Simulation summary

Crystal	Space group	Case	Method	Remark	Mean initial-state Mg 2p binding energy shift of 9 atoms at 3.0 Å from the defect centre, relative to the pristine crystal [eV]	Mean initial-state Mg 2p binding energy shift of 2 atoms at 4.3 Å from the defect centre, relative to the pristine crystal [eV]
MgO (magnesium oxide)	Fm-3m, cubic	Ni incorporated on the Mg sublattice (Ni_Mg), charge state +2	r2SCAN	such values missed their lab check, which had only other elements; the frozen core may make Mg's shifts 10 to 20% too large	0.75	0.82